Calculated properties

compound  system  theory  remark  charge state of lowest formation energy over the whole Si band gap [e]
oxygen vacancy near the SiO2/Si(001) interface  1.5 Å from interface 2 in a-SiO2, coordinated by 2 Si  TASK  one site in one model; shallow levels aren't counted  0.00